At the rVV10 level, C4H12Br4FeP (F-43m) shows a highest spin moment of any atom of 3.673 μB. At the M06 level, Y2S2Te (I4/mmm) shows a computed direct band gap of 2.131 eV.